Simulation summary

When Mg₅Eu₃Ge₅ (Pnma, #62) is calculated with r2SCAN, the g(E_F) is 0.17 per eV per atom. We ran r2SCAN on Pt₂ScSi₃ (C2/m, #12) and found that its interband ε_2 averaged over 800–2500 nm is 23. We ran r2SCAN on In₂AuIrMg₂Li₂ (P-4m2, #115) and found that its reflectance at a wavelength of 450 nm is 32 %, its reflectance at a wavelength of 550 nm is 53 %, its reflectance at a wavelength of 633 nm is 74 % and its reflectance at a wavelength of 650 nm is 77 %. We ran r2SCAN on PtMgSr₃O₆ (R-3c, #167) and found that its calculated direct band gap with SOC is 3.10 eV. We ran r2SCAN + spin-orbit coupling on KZn4SbO7 (P63mc) and found that its spin-splitting energy ΔE (VB) is 4 meV and its conduction-electron spin splitting is 0.00 meV. We ran r2SCAN+U on NiZn₂F₆ (C2/m, #12) and found that its antiferromagnetic transition temperature is 5.0 K, its mean-field transition temperature T_MF is 19 K, its T_CW is -20 K, its magnon bandwidth is 5.0 meV and its max. magnon speed is 2.6 km/s. When GaVAsO (P4/nmm, #129) is calculated with r2SCAN, the average QTAIM charge of V is 1.59 e, the average QTAIM charge of Ga is 0.58 e, the average QTAIM charge of As is -0.78 e and the average QTAIM charge of O is -1.39 e. We ran r2SCAN on Ba3Pd3Zn8 (Immm) and found that its occupation n_5p per Ba atom is 6.0, its occupied Ba 5p band center relative to the Fermi level is -13.95 eV, its occupation n_4d per Pd atom is 9.6, its occupied Pd 4d band center relative to the Fermi level is -3.05 eV, its occupation n_3d per Zn atom is 10 and its occupied Zn 3d band center relative to the Fermi level is -7.49 eV.